With revPBE, we obtain for orthorhombic Ag5In3Sb4 in Pmm2 ((001) in-plane biaxial strain of +1.6%) a D(E) averaged from about 0.4 eV below to about 0.4 eV above EF of 0.369 states/eV per atom.

With PBE+D3(BJ), we obtain for rhombohedral SnSi4C5 in R3m ((10-10) in-plane biaxial strain of -1.5%) an electron band mass of 0.36 mₑ.